{"compound": "TiN(100) (clean surface)", "system": "reaction Mo(CO)6 → Mo(CO)5* + CO* at a full inhibitor layer of pyrrole (bound by pyrrole → C4H4N* + ½ H2; 3.9 per nm²), at a gas pressure of 10 Pa, in a 1.78 nm² simulation cell", "method": "transition-state theory on r2SCAN+rVV10", "remark": "not checked against measurements; from a constrained structure, not a true saddle; the inhibitors move aside, over an unknown barrier; with estimated vibrations", "log10 of the prefactor of the reaction from the adsorbed state in s⁻¹ at 250 °C": 13.1, "log k (base 10, k in s⁻¹) for the surface reaction from the adsorbed state at 250 °C": -9.5}
{"compound": "a-SiO2 (4.1 OH/nm²)", "system": "bis(1-dimethylamino-2-propoxo)nickel adsorbed on a full inhibitor layer of (dimethylamino)trimethylsilane (bound by SiMe3(NMe2) + H* → SiC3H9* + C2H7N; 2.8 per nm²), less one molecule per cell,, 1.45 nm² periodic slab model", "method": "r2SCAN+rVV10", "remark": "one patch of a glass that a learned potential made; the slab has a lower form", "nearest-neighbor distance from the molecule's O to surface H [Å]": 1.52, "z(Ni, precursor) − z(top heavy atom, undisturbed layer) [Å]": 1.3, "net molecular charge in the adsorbed state (Bader partitioning) [e]": 0.08}
{"compound": "amorphous WO3 with 4.1 OH per nm² (a model of tungsten's native oxide)", "system": "reaction O-H* + Mo(PhEt)2 → O-Mo(PhEt)(PhEt·H)* (Mo(PhEt)2 = bis(ethylbenzene)molybdenum), 1.46 nm² cell", "method": "r2SCAN+rVV10", "remark": "this method missed its lab check on barriers; a lower path may exist; a spin crossing wasn't calculated; one patch of a glass that a learned potential made; the path was followed in a higher electronic state", "apparent barrier (transition state vs. separated reactants) [eV]": -0.63}
{"compound": "amorphous HfO2 with a surface F density of 6.7 nm⁻²", "system": "reaction Mo(CO)6 → Mo(CO)5* + CO, 1.19 nm² periodic slab model", "method": "optB88-vdW//r2SCAN+rVV10", "remark": "not checked against measurements; one patch of a glass that a learned potential made; the slab has a lower form", "energy change of reaction from isolated reactants to adsorbed products [eV]": 0.04, "reaction energy between isolated reactants and isolated products [eV]": 0.49, "E(separated products) − E(separated reactants), with the surface annealed [eV]": 0.38, "byproduct desorption energy, E_des [eV]": 0.45}
{"compound": "bare amorphous Al2O3", "system": "reaction Mo(PhEt)2 → Mo(PhEt)* + PhEt (Mo(PhEt)2 = bis(ethylbenzene)molybdenum), 1.11 nm² cell", "method": "HSE06-D3(BJ)//r2SCAN+rVV10", "remark": "not checked against measurements; one patch of a glass that a learned potential made", "reaction energy between isolated reactants and isolated products [eV]": -0.08}
{"compound": "bare Ru(0001)", "system": "reaction Ru(tmm)(CO)3 → C7H5O3Ru* + H* (by C-H scission; Ru(tmm)(CO)3 = tricarbonyl(trimethylenemethane)ruthenium) at a full inhibitor layer of benzoic acid (bound by PhCOOH → C7H5O2* + ½ H2; 1.9 per nm²), 1.57 nm² cell", "method": "r2SCAN+rVV10", "remark": "the inhibitors move aside, over an unknown barrier", "TS bond length of the reacting C–H pair [Å]": 1.56, "TS bond length of the reacting H–Ru pair [Å]": 1.63, "TS bond length of the reacting C–Ru pair [Å]": 2.11}
{"compound": "amorphous Ta2O5 with 4.7 OH per nm², carrying the product of Mo(cht)(CO)3 → Mo(cht)(CO)2* + CO", "system": "reaction Mo(cht)(CO)2* + H2 → MoH(CO)2(cht·H)* (with further changes of bonds), 1.27 nm² cell, gas at 10 Pa", "method": "transition-state theory on rev-vdW-DF2//r2SCAN+rVV10", "remark": "not checked against measurements; a higher saddle may lie on the way; one patch of a glass that a learned potential made; other bonds change too; the slab has a lower form", "log k (base 10, k in s⁻¹) for the surface reaction from the adsorbed state at 250 °C": -3.9}
{"compound": "bare cobalt(0001)", "system": "reaction C4H7O* + H2 → butanal + H* at a full inhibitor layer of butanal (bound by butanal → C4H7O* + ½ H2; 6.1 per nm²), at a gas pressure of 10 Pa, in a 1.47 nm² simulation cell", "method": "transition-state theory on rev-vdW-DF2//r2SCAN+rVV10", "remark": "r2SCAN+rVV10 missed its lab check on layers' densities and losses; a higher saddle may lie on the way; an upper limit; the reference surface relaxed to a lower form; the surface rearranged as it relaxed", "log10 of the reactive uptake coefficient at 250 °C": -3.8}